1. gaseous ZrCl3(dmp)⁻, doublet, anion of: trichloro(3-dimethylaminopropyl)zirconium: ωB97X-D3(BJ) zero-point vibrational energy 4.660 eV
2. neutral S atom interacting with a neutral Cl atom in vacuum, spin-polarized (unrestricted), lowest state found: scalar-relativistic r2SCAN total spin squared ⟨S²⟩ at an interatomic distance of 1 Å 0.76, total spin squared ⟨S²⟩ at an interatomic distance of 1.1 Å 0.76, total spin squared ⟨S²⟩ at an interatomic distance of 1.2 Å 0.76, total spin squared ⟨S²⟩ at an interatomic distance of 1.3 Å 0.76, total spin squared ⟨S²⟩ at an interatomic distance of 1.4 Å 0.76, total spin squared ⟨S²⟩ at an interatomic distance of 1.5 Å 0.76
3. *SiClF2 → *SiClF + *F on CoSi2(111) (Si-terminated): harmonic transition-state theory on r2SCAN+rVV10//rev-vdW-DF2 (remark: the same calculation in rev-vdW-DF2 missed its lab check on barriers) log₁₀ of the forward rate constant k_f (s⁻¹) at 200 °C 6.5, log₁₀ of the forward rate constant k_f (s⁻¹) at 300 °C 7.6, log₁₀ of the forward rate constant k_f (s⁻¹) at 400 °C 8.3, log10 of the reverse rate coefficient in s⁻¹ per surface site at 300 °C, for unit coverages of the reacting species 10.7
4. hydroxylated monoclinic ZrO2 (-111) surface with a bridging OH density of 4.5 nm⁻², reaction O-H* + Ru(EtCp)2 → O-Ru(EtCp)* + EtCpH (Ru(EtCp)2 = bis(ethylcyclopentadienyl)ruthenium) at a full inhibitor layer of (dimethylamino)trimethylsilane (bound by SiMe3(NMe2) + H* → SiC3H9* + C2H7N; 3.0 per nm²), 1.33 nm² periodic slab model: r2SCAN+rVV10 (remark: not checked against measurements; from a constrained structure, not a true saddle) transition-state energy relative to the separated reactants 5.45 eV, energy barrier with respect to the adsorbed state 6.04 eV, shift of the transition-state energy by the inhibitor, inhibited less uninhibited surface, each at its best site 4.67 eV
5. reaction HCl* → Cl* + H* on Al-terminated RuAl(100) precovered with 20.5 O per nm², periodic surface cell of 1.07 square nanometres: rev-vdW-DF2 (remark: not checked against measurements; the surface itself rearranges; the layer rearranges into a lower form than its reference; an adsorbed state may be short-lived; the layer has a lower arrangement that the search missed; may include a further rebuilding of the surface) energy change of the surface reaction, each species adsorbed on its own -1.47 eV
6. indium phosphide in F-43m, (111) ESF: PBEsol on r2SCAN geometries (remark: not checked against measurements) fault energy per unit area 18.4 mJ/m²
7. bare (0001)-oriented ruthenium surface, C atom (bonded to H and 2 C; one of 3 alike) of intact adsorbed benzene, adsorbed at a surface density of 0.99 × 10¹⁴ per cm²: r2SCAN ΔSCF on r2SCAN+rVV10 geometries (remark: not checked against measurements) core-level C 1s binding-energy shift (relative to C bonded to H and 2 C in gaseous C6H6, after adding the adsorbate-free surface's work function) -0.75 eV, initial-state part of the C 1s shift (relative to C bonded to H and 2 C in gaseous C6H6, after adding the adsorbate-free surface's work function) 2.39 eV, final-state (screening) part of the C 1s shift (relative to C bonded to H and 2 C in gaseous C6H6, after adding the adsorbate-free surface's work function) -3.14 eV
8. Co (0001), bare, MoO2Cl2 adsorbed on a full inhibitor layer of acetylacetone (enol) (bound by Hacac → C5H7O2* + ½ H2; 2.7 per nm²), A = 1.47 nm², P = 10 Pa: transition-state theory on r2SCAN+rVV10 (remark: not checked against measurements; the adsorbed precursor is ionized, so this holds only at about one per cell; with estimated vibrations) log10 θ_mol,eq (fractional, non-reactive) at 400 °C -7.9
9. F-covered α-cristobalite SiO2(101) (4.9 F atoms/nm²), recoil ejection of O from the surface, outward normal impulse on the oxygen atom, bound to the surface via 2 silicon neighbors and recessed 1.42 Å from the highest atom, recoil energy 11.92 eV, one trajectory in a 1.63 nm² cell at 0 K: r2SCAN molecular dynamics strongest attractive force pulling the oxygen atom back towards the surface 8.08 eV/Å, outward normal displacement of O at peak force 0.98 Å, emission angle with respect to the normal at the moment the oxygen escapes the surface 37 °, E_∥ of O as it clears the surface 0.09 eV, E_k(slab) when the O gets clear of the surface 1.77 eV, maximum substrate atom displacement at the moment of O escape 1.15 Å
10. layered hexagonal (held flat) GaN with Lu on 16.7% of the cation sites, clamped to the wurtzite phase's (0001) plane at +2% biaxial strain, one quasi-random Ga40Lu8N48 cell: HSE06 on r2SCAN+rVV10 geometries (remark: this method missed its lab check) calculated E_g (counting any defect levels) 2.6 eV
11. dissociation of an isolated GaH(NH3) molecule into Ga(NH3) and H⁻ upon capture of a free electron: r2SCAN-D4//ωB97X-D3(BJ) (remark: not checked against measurements) 0 K thermochemical limit for the reaction 2.10 eV
12. amorphous SiOCN containing 11 atomic percent hydrogen (modeled as Si40O40N18C10H14), reaction Si-C + H2 → Si-H + H-C of one molecule with one Si-C bond, at one 1.99 Å bond picked for a low transition state, with the attacked Si bonded to 2 O, 1 N and 1 C, and the leaving C to 4 Si at angles of 101°, 109° and 119° to the bond: rev-vdW-DF2 on r2SCAN+rVV10 geometries (remark: not checked against measurements; the glass is a bond-switching model) ΔE(free molecule + empty glass → pre-reaction complex) -0.15 eV
13. diamond cubic Si in Fd-3m, Pt on Si's site next to Sn on Si's site, net spin 1 μB at charge +1 and 0 μB at charge 0: HISS (remark: the spin is unsure; this method missed its lab check) (1+/0) donor level above the valence band 0.46 eV, (1+/0) donor level below the conduction band 0.96 eV
14. gas-phase dissociative ionization e⁻ + Mo(PhEt)2 → Mo(PhEt) + PhEt⁺ + 2 e⁻, PhEt: ethylbenzene: r2SCAN-D4//ωB97X-D3(BJ) (remark: not checked against measurements) 0 K thermochemical limit for the reaction 12.12 eV
15. amorphous Si3N4 with 4.3 NH2 and 4.3 NH per nm², reaction [CH3O3S]* + MoO2Cl2 → Cl* + [CH3O3S]MoO2Cl at a full inhibitor layer of methanesulfonic acid (bound by MeSO3H + NH2* → CH3SO3* + NH3; 3.4 per nm²), 1.16 nm² cell, gas at 10 Pa: transition-state theory on optB88-vdW//r2SCAN+rVV10 (remark: not checked against measurements; from a constrained structure, not a true saddle; its edge-sharing tetrahedra may be unusually reactive; one patch of a glass that a learned potential made; the slab has a lower form; with estimated vibrations) log10 of the rate constant from the adsorbed state in s⁻¹ at 400 °C -5.2
16. Mo(110), with half a layer of O in threefold hollows (2×1), surface Mo atom (bonded to 2 O and 10 Mo, and to S of the adsorbate; 1.1 Å below the adsorbate-free surface's top heavy atom) beside reacted BuSH (split into C4H9S (on Mo) and H (on Mo)), coverage 0.89 per nm²: RPBE ΔSCF on r2SCAN+rVV10 geometries (remark: its lab check passed, but had no case like this; other products may be lower) Mo 3d5/2 binding energy (referenced to the Fermi level, calibrated to one measured line) 228.28 eV, Mo 3d5/2 binding energy shift relative to the substrate peak 0.39 eV
17. gas-phase reaction Sr(mmp)2 → Sr(mmp) + mmp, mmp: 1-methoxy-2-methyl-2-propoxo: a collision-limit estimate on PBE0-D3(BJ) (remark: not checked against measurements) upper-bound log10 k(p→∞) at 200 °C, with k in s⁻¹ -24.7, upper-bound log10 k(p→∞) at 300 °C, with k in s⁻¹ -16.7, upper-bound log10 k(p→∞) at 400 °C, with k in s⁻¹ -11.2
18. SiF4 adsorbed on the F-precovered (14.5 nm⁻²), Si-terminated (112) surface of tetragonal MoSi2, periodic surface cell of 1.24 square nanometres: RPBE//rev-vdW-DF2 (remark: the same calculation in rev-vdW-DF2 missed its lab check on clean surfaces; the surface itself rearranges; the layer rearranges into a lower form than its reference; the layer has a lower arrangement that the search missed; may include a further rebuilding of the surface) chemisorption or physisorption energy (negative if bound) 0.09 eV, adsorption energy relative to that on the clean surface (positive = destabilized) 0.02 eV
19. polar orthorhombic (Pca21) Hf0.5Zr0.5O2 with Sn on 6.25% of the cation sites, (001) film at 0% biaxial strain, one quasi-random Hf15Zr15Sn2O64 cell, single domain, axis 1 the long one and 3 along the polarization as counted from fluorite: PBEsol (remark: not checked against measurements) C44 86 GPa, C55 82 GPa, C66 124 GPa
20. the aqueous cleavage of the Ge-Si bond of GeH(SiH3)F-SiH3 (a cluster model of SiGe) by water, 3 further explicit waters, in pure water, an alternative to the lowest path found, direct path with no adduct: LC-ωPBE-D3(BJ)/SMD//B3LYP-D4 (remark: this method missed its lab check; ωB97M-V's barriers for Ge and SiGe are far above those from measured etch rates) Δ‡G at 25 °C (greatest increase from the reactants or any preceding local minimum) 174.1 kJ/mol
21. gaseous Hf(OMe)4(PH3)⁻, doublet, anion of: tetramethoxo(phosphine)hafnium: ωB97X-D3(BJ) (remark: the ion is at best metastable) zero-point vibrational energy 5.120 eV
22. freestanding (111)-oriented film of R3-phase HfO2 (8 cation layers thick), indexed to lattice parameters 5.1, 5.1 and 5.1 Å, clean slab, sides designated by its bulk-truncated polarization: r2SCAN+rVV10 (remark: not checked against measurements; the film left that phase as it relaxed, and what it became depends on the search) distance between cation planes 1 and 2, counting from the positively polarised side 2.973 Å, distance between cation planes 2 and 3, counting from the positively polarised side 2.986 Å, distance between cation planes 3 and 4, counting from the positively polarised side 2.986 Å, distance between cation planes 4 and 5, counting from the positively polarised side 2.987 Å, distance between cation planes 5 and 6, counting from the positively polarised side 2.987 Å, distance between cation planes 6 and 7, counting from the positively polarised side 2.987 Å
23. clean TiN(100), reaction HfCl4 → HfCl3* + Cl* at a full inhibitor layer of butanal (bound by butanal → C4H7O* + ½ H2; 5.6 per nm²), less one molecule per cell,, 1.78 nm² periodic slab model: rev-vdW-DF2//r2SCAN+rVV10 (remark: not checked against measurements; from a constrained structure, not a true saddle; other bonds change too) transition-state energy relative to the separated reactants -0.19 eV, shift of the transition-state energy by the inhibitor, inhibited less uninhibited surface, each at its best site 1.48 eV
24. the gas-phase dissociative ionization e⁻ + AsH(vinyl) → As(vinyl) + H⁺ + 2 e⁻: ωB97M-V//ωB97X-D3(BJ) (remark: not checked against measurements) 0 K thermochemical limit for the reaction 16.37 eV
25. clean GaN(10-10), surface Ga atom (bonded to 3 N, and to S of the adsorbate; 0.1 Å above the adsorbate-free surface's top heavy atom) beside reacted H2S (split into SH (on Ga) and H (on N)), adsorbed at a surface density of 1.01 × 10¹⁴ per cm²: PBEsol ΔSCF on r2SCAN+rVV10 geometries (remark: its lab check passed, but had no case like this; its calibration, in a metal, may not carry over; other products may be lower) Ga 2p3/2 BE (vs. E_vac of the adsorbate-free surface, one-point calibration to experiment) 1121.87 eV
26. a-InGaZnO4 cooled at a rate of 3 × 10¹² K/s, In atom (bonded to 5 O and 1 H; to 5 O without the defect; 2.13 Å from the defect) at interstitial H (charge -1; as H on metal; nearest metals Ga at 1.6 Å, In at 2.1 Å, Zn at 2.6 Å, Zn at 3.2 Å and Zn at 3.3 Å): HSE06 on r2SCAN geometries (remark: such values missed their lab check, which had only other elements; a learned potential made the glass; usually not the lowest form at this charge; includes a lasting rearrangement of the glass) ¹¹⁵In C_Q 225 MHz
27. polar orthorhombic (Pca21) HfO2 with Gd on 6.25% of the cation sites, Ce on 3.12% of the cation sites and compensating vacancies on 1.56% of the O sites, stress-free, one quasi-random Hf29Gd2CeO63 cell, uniform polarization reversal through the tetragonal structure: r²SCAN (remark: not checked against measurements) polarization switching barrier 66.3 meV per formula unit, energy of the switched state relative to the initial state, with the dopant sites unchanged 31.2 meV per formula unit, spontaneous polarization P_s (half the switched charge along c) 45.4 μC cm⁻²
28. Li-Ru-Sn compound LiRuSn4 in I4/mcm, r²SCAN geometry: HSE06 ⟨v_F⟩ 6.52 ×10⁵ m/s
29. cubic silicon diphosphide, r²SCAN geometry: PBEsol ⟨v_F⟩ 7.34 ×10⁵ m/s
30. Ge-Si bond oxidation in SiGe (modeled as a GeH(GeH3)2-SiH3 cluster) by peracetic acid (PAA) in aqueous solution, one-step oxidation, [etchant] = 1 M, 3 extra explicit H2O: r2SCAN-D4/SMD//B3LYP-D4 (remark: this method missed its lab check; ωB97M-V's barriers for Ge and SiGe are far above those from measured etch rates) Δ‡G at 25 °C (greatest increase from the reactants or any preceding local minimum) 69.8 kJ/mol, per-bond log10 TST rate (rate in s⁻¹) for 1 M etchant at T = 25 °C 0.6
31. ordered Hf0.5Zr0.5O2 in P2_1, zirconium-site sodium (NaZr), ordered phase of the alloy: r2SCAN with HSE06 band edges (remark: a charge may not be stable; the host's gap may be too narrow; the carriers probably lie mostly on the host's atoms) (0/1−) acceptor level above the valence band 1.09 eV, (0/1−) acceptor level below the conduction band 4.62 eV
32. indium gallium oxide (amorphous, 3 In per 1 Ga), In atom (bonded to 6 O; 2.47 Å from the defect) at interstitial H (charge -1; as a hydroxyl; nearest metals Ga at 2.5 Å, Ga at 2.5 Å, In at 2.5 Å, In at 2.6 Å and In at 2.7 Å): HSE06 on r2SCAN geometries (remark: such values missed their lab check, which had only other elements; a learned potential made the glass; metals trap two of the electrons, and in HSE06 such forms are almost never as stable as charge +1; the sign means little, as η is near 1) ¹¹⁵In C_Q -183 MHz